Computed values

Formula; Space group; System; Method; Cell volume per atom [Å³/atom]
Fe3Cd2Si; R-3m; (0001)-plane biaxial strain: +1.6%; SevenNet-0 (machine-learned potential); 14.8